Computed values

Si(110):H (one H atop each top-layer Si atom) at an added H coverage of 1.6 per nm², A = 1.25 nm² per surface cell by RPBE//r2SCAN+rVV10 (remark: a rebuilt layer, which a real surface needn't reach; r2SCAN+rVV10 missed its lab check on level shifts) → shift of the vacuum level from the unmodified surface (against the potential deep in the slab) 0.06 eV
initially bare monoclinic HfO2(-111), after replacing 5.3 O per nm² by 2 Cl each, 1.31 nm² cell by HSE06//r2SCAN+rVV10 (remark: a rebuilt layer, which a real surface needn't reach) → shift of the vacuum level from the unmodified surface (against the potential deep in the slab) 2.36 eV